With PBEsol on HSE06 geometries, we obtain for a Ga dopant on a Sn site paired with a Nb dopant on a Sn site (Ga<sub>Sn</sub>–Nb<sub>Sn</sub>) in rutile stannic oxide (charge +1, spin 1/2, about Cs symmetry, nucleus: Sn with 6 O at 2.05 to 2.09 Å, 4.85 Å from the atom with the most spin, mean of 2 alike) (remark: the isotropic part lacks core polarization) an isotropic ¹¹⁹Sn hyperfine coupling a of 21.5 MHz and an axial ¹¹⁹Sn hyperfine coupling b (A∥ = a + 2b) of -0.17 MHz.